Calculated properties

Formula & Symmetry & Functional & Remark & Energy relative to the WC type structure [meV/atom] \\
\hline
ε-TaN & P$\bar{6}$2m & LDA & doubtful: it includes the strain energy of another functional's geometry & -3.300 \\